At the optB88-vdW level, a Cl_{S} center (next to 2 Pd and 1 Pt) in PdPtTe₂S₂ [Pm, #6] (1 in every 8 substituted) (remark: doubtful: it includes the strain energy of another functional's geometry) shows a substitution energy E_sub of -0.3 eV.

According to PBEsol, the (100) surface of Zn₃SSe₂ [Cmc2₁, #36] (5.9 Å thick) has a conduction band minimum below the vacuum level of 3.6 eV.

At the MACE-MPA-0 (machine-learned potential) level, GeHf₂O₆ [C222, #21] shows an atomic volume of 22 Å³/atom.

At the PBEsol level, a V_{Se}[0] center in ordered PbSe₀.₅Te₀.₅ [P4mm, #99] (32-atom supercell, referenced to the pure elements) shows a ΔE_f of 2.1 eV.